Computed values

Al4AsP3 (P-43m) by rSCAN (remark: doubtful: it includes the strain energy of another functional's geometry) -> mixing energy relative to AlP and AlAs in the F-43m structure 5.459 meV per atom